First-principles data

## zinc-blende gallium arsenide (F-43m, cubic), As–Te defect pair (As_Ga–Te_As), charge +1, atom: As with 3 As at 2.46 Å and 3 Ga at 3.08 Å, part of the defect
r2SCAN ΔSCF results
remark: such values missed their lab check; one k-point can split like atoms by about 0.3 eV
change in arsenic 3d binding energy from its perfect-crystal value: 1.09 eV
initial-state As 3d binding-energy shift with respect to the pristine crystal: 1.26 eV
core-hole screening component of the arsenic 3d XPS chemical shift vs. the defect-free crystal: -0.17 eV